Simulation summary

Within GGA-PBE, GaSb2PAs2 (space group I-4m2) is found to have a density of 4.798 g/cm³, a mean distance to the nearest neighbour of 2.623 Å, a lattice constant a of 4.039 Å, a lattice constant c of 20.96 Å and a mean distance from the Sb site to its 4 nearest neighbours of 2.767 Å.